* K₂TlCl₃ (Immm), (100) biaxial strain, ε∥ = +1.5%, ε⊥ = 0: HSE06 hybrid DFT calculated Eg^dir 4.968 eV, elastic strain energy 1.830 meV per atom, average in-plane stress (tensile positive) 0.572 GPa
* zinc-blende GaN, at p = 8 GPa: HSEsol calculated Eg^dir 3.418 eV; vs observed: GaN (zincblende, F-43m) at ambient pressure: band gap = 3.3 eV (0 K, direct)
* Mg₃CdSSeTe₂ (Cm), at p = 2 GPa: DFT (PBEsol) calculated Eg^dir 1.580 eV
* C (Fd-3m): evGW0@r2SCAN calculated Eg^dir 7.648 eV; vs observed: smallest direct gap = 7.4 eV (diamond, 298 K)
* Rb₂Cu₂HfS₄ (C222), under uniaxial strain of +3% in the [001] direction: HSEsol calculated Eg^dir 3.524 eV, elastic strain energy 4.486 meV per atom, σ (uniaxial, tension positive) 1.992 GPa
* K₃GeSe₃ (C2/m): r2SCAN meta-GGA calculated Eg^dir 2.348 eV
* 1T-HfS₂ (P3̄m1), at p = 1.5 GPa: HSE06+D3(BJ) calculated Eg^dir 2.699 eV
* CuAl₂Se₃Br (Cm): HSE06 hybrid DFT calculated Eg^dir 2.471 eV
* Cs₂ThAu₂Te₄ (C2/m): r2SCAN50 calculated Eg^dir 3.432 eV
* HfSSe (P3m1), +2% biaxial strain parallel to (0001): HSE06+D3(BJ) calculated Eg^dir 1.911 eV, elastic strain energy 9.028 meV per atom, average in-plane stress (tensile positive) 3.119 GPa
* Cs₄SSe (P4/mmm): HSE06 hybrid DFT calculated Eg^dir 2.736 eV
* BaP3 (C2/m), +3% biaxial strain in the (100) plane, other dimensions held: HSE06 hybrid DFT calculated Eg^dir 1.409 eV